DFT results

formula	symmetry	method	heat of formation [eV/atom]
MgCd4S4Te	I-4m2	PET-OMat-S+D3(BJ) (machine-learned potential)	-0.8
ZrTiSi2	P21/m	LDA	-0.9